| Compound | Symmetry | Functional | Bandwidth of hyperbolic dispersion [eV] | Average imaginary part of the interband relative permittivity (800–2500 nm) |
|---|---|---|---|---|
| CuTa2W | P4/mmm, no. 123 | r2SCAN | 0.00 | 33 |